A gain peak (mostly the O-H stretch of OH bonded to Si; the lower in wavenumber of 2 such) in the infrared difference spectrum (after less before, reacting groups only, field normal to the surface, 20 cm-1 line width) of the step O-SiMe3* + Al2Me6 → O-Al2Me5* + SiMe4 (earlier: SiMe3(NMe2) binds at O-H and loses NMe2 as HNMe2) on α-cristobalite SiO2(101) with 4.9 single silanols per nm² (1.6 nm² cell) was studied in r2SCAN+rVV10 (remark: such values missed their lab check in r2SCAN+rVV10; the product may have lower forms), where its vibrational frequency in the harmonic approximation equals 3794 cm-1.
Within DFT (PBEsol), the band of the Si-H stretch of SiH bonded to three Si (2 modes per cell) beside the reacting site before the step Ge2H6(g) → GeH3* + GeH3* (at two bonded surface atoms (bare Ge and bare Ge)) on Si(110) covered with hydrogen except at the reacting site (1.3 nm² cell) is found to have a harmonic vibrational frequency (intensity-weighted average) of 2078 cm-1.
The band of the C-C stretch of CH3 bonded to C (mixed with the C-C stretch of C bonded to three C and Ru; the lower in wavenumber of 2 such; one mode per cell) at the reacting site after the step Ru(dmbd)(CO)3 → Ru(dmbd)(CO)2* + CO (dmbd = 2,3-dimethylbutadiene) on β-Si3N4(0001) with 6.0 NH2 and 6.0 NH per nm² (1.5 nm² cell) was studied in r2SCAN+rVV10 (remark: such values missed their lab check in r2SCAN+rVV10; the product may have lower forms), where its vibrational frequency in the harmonic approximation equals 734 cm-1 and its ω_harm (D in place of H) equals 653 cm-1.